Compound, Space group, Functional, Remark, Energy of mixing from Fe8N and Ga8N in the I4/mmm structure [meV/atom]
Fe₅Ga₃N, "I4mm, #107", DFT-PBEsol, doubtful: the cell and its end members may not have kept one structure, -188.9